Simulation summary

Hf₃Fe₃Pb₂Ge (P-6, No. 174)
functional: GGA-PBEsol
remark: doubtful: the cell and its end members may not have kept one structure
mixing energy relative to HfFeGe and HfFePb in the P-62m structure: -0.332 meV atom⁻¹